First-principles data

We ran G0W0@ωB97X-D3(BJ)//ωB97X-D3(BJ) on gaseous CoF3 (name: cobalt trifluoride) (remark: not checked against measurements) and found that its binding energy of occupied level 7 (counted from the highest, with levels of like energy grouped) is 15.5 eV, its binding energy of occupied level 8 (counted from the highest, with levels of like energy grouped) is 16.0 eV, its binding energy of occupied level 9 (counted from the highest, with levels of like energy grouped) is 16.3 eV, its binding energy of occupied level 10 (counted from the highest, with levels of like energy grouped) is 16.6 eV, its binding energy of occupied level 11 (counted from the highest, with levels of like energy grouped) is 17.1 eV and its binding energy of occupied level 12 (counted from the highest, with levels of like energy grouped) is 18.6 eV.
We ran rev-vdW-DF2 on the band of the Hf-C stretch of CH3 bonded to Hf (mixed with the torsion of OH bonded to Si; one mode per cell) at the reacting site after the step O-H* + Hf(MeCp)2Me(OMe) → O-Hf(MeCp)2Me* + MeOH on SiO2(101) (α-cristobalite, 4.9 single silanols/nm²) (cell area 1.6 nm²) (remark: the product may have lower forms) and found that its mean length of the stretching bonds is 2.271 Å.
We ran LC-ωPBE-D3(BJ)/SMD//B3LYP-D4 on the aqueous H2O2 etch step on an oxidized Zr nitride surface (cluster ZrF3-NHZr(OH)3, Zr-N bond broken, O-O bond kept) (1 M etchant, 3 more waters treated explicitly, bond from the metal to the incoming group forms first) (remark: this method missed its lab check; includes the metal's uptake of water; the metal may hold too few waters; forms with a further bridge, which can be much lower, were left out) and found that its Gibbs energy of the first intermediate relative to the separated reactants (with the bond whole and a new group other than water on the metal, 25 °C) is -164.3 kJ/mol, its Gibbs energy of the second intermediate relative to the separated reactants (with the bond whole and a new group other than water on the metal, 25 °C) is -189.7 kJ/mol and its Gibbs energy of the third transition state relative to the separated reactants (Zr-N breaks and H transfer, 25 °C) is -121.1 kJ/mol.
We ran r2SCAN meta-GGA on InN [#186] (wurtzite, (0001)[2-1-10] shear, all other stress components relaxed) and found that its strain normal to the plane (at 1.4% shear strain) is 0.0 %, its strain normal to the plane (at 3.5% shear strain) is 0.1 %, its strain normal to the plane (at 7% shear strain) is 0.2 %, its strain normal to the plane (at 10.5% shear strain) is 0.3 %, its strain normal to the plane (at 14% shear strain) is 0.5 % and its strain normal to the plane (at 17.5% shear strain) is 0.7 %.
We ran r2SCAN+rVV10 on an As atom (bonded to 3 H, and to Cu of the surface) of intact adsorbed AsH3 on bare Cu(100) (coverage 0.99 per nm²) and found that its bond length As-H is 1.51 Å, its bond length As-Cu (to the surface) is 2.37 Å and its height above the adsorbate-free surface's top heavy atom is 2.5 Å.
When the band of the Si-Ge stretch of GeH2 bonded to C and Si (mixed with the motion of the slab's own bonds; rock of GeH2 bonded to C and Si; one mode per cell) at the reacting site after the step GeH3CH3(g) → GeH2CH3* + H* (at the two atoms of one dimer (bare Si and bare Si)) on clean Si(001)-2×1 (2.4 nm² cell) is calculated with r2SCAN+rVV10 (remark: the product may have lower forms; less sure, as it couples to atoms that were held), the harmonic wavenumber is 403 cm-1.
When monoclinic (P21/c) ZrO2 with La on 3.12% of the cation sites, Sc on 3.12% of the cation sites and compensating vacancies on 1.56% of the O sites (stress-free, one quasi-random Zr30LaScO63 cell) is calculated with HSE06 hybrid DFT (remark: not checked against measurements), the shortest edge of the pseudocubic cell is 5.162 Å, the middle edge of the pseudocubic cell is 5.211 Å and the longest edge of the pseudocubic cell is 5.332 Å.
We ran ωB97M-V/SMD//B3LYP-D4 on Si–N bond cleavage by HF at SiF2-NH in the SiF2NH(SiH2NH)3 ring (silicon nitride cluster model) in aqueous solution (1 M etchant, 3 more waters treated explicitly, associative channel) (remark: this method missed its lab check; the change with temperature is unreliable; ωB97M-V's Si-N barriers are far below those from measured etch rates) and found that its Gibbs energy barrier at 80 °C (largest rise from the reactants or any minimum reached first) is 47.0 kJ/mol and its log10 of the Eyring rate per bond in s⁻¹ (80 °C, 1 mol/L of etchant) is 5.9.
When an O atom (bonded to 1 In, 1 Ga and 1 Zn at 1.84 to 2.08 Å) in amorphous mixed oxide of indium, gallium and zinc in the atomic proportions 1:2:1 (defect-free quenched configuration #7) is calculated with HSE06 on r2SCAN geometries (remark: such values missed their lab check; a learned potential made the glass), the quadrupole coupling C_Q of ¹⁷O is 3.95 MHz.
When vacancy-assisted lithium migration in MoC [#187] (Mo-site substitutional–vacancy pair, vacancy also on the Mo site) is calculated with optB86b-vdW on r2SCAN geometries (remark: the same calculation in r2SCAN missed its lab check), the activation energy of diffusion at a fixed vacancy concentration is 2.14 eV.
When the reaction P=O + H2 → P(H)-OH of one molecule with one P=O bond in phosphosilicate glass (PSG) with P:Si = 1:8 (Si32P4O74 model) (at the bond giving the lowest saddle point located) is calculated with r2SCAN on r2SCAN+rVV10 geometries (remark: barely checked against measurements; the glass is a bond-switching model; probably about 0.2 eV too low, to judge by coupled cluster on molecules), the activation barrier (from the molecule's lowest state beside the bond) is 1.66 eV.
We ran DD-PBE0 on HSE06 geometries on an yttrium-on-zirconium substitution neighboring a niobium-on-zirconium substitution (YZr–NbZr) in monoclinic ZrO2 [#14] (q = -1, S = 1/2, approximately C1 symmetry) and found that its net spin on all the Nb atoms is 0.75 electrons, its net spin on all the O atoms is 0.20 electrons, its net spin on all the Y atoms is 0.00 electrons and its net spin on all the Zr atoms is 0.06 electrons.